First-principles data

DFT (PBEsol) gives the lithium silver gallium sulfide LiAgGa₂S₄ [I4̄, No. 82] (lattice parameters set to LiAgGa₂Se₄ values) a static dielectric constant of 10.8.

hybrid DFT (HSE06) predicts that the rubidium gold bromide Rb₂AuBr [P4/mmm, No. 123] has a calculated smallest direct gap of 2.993 eV.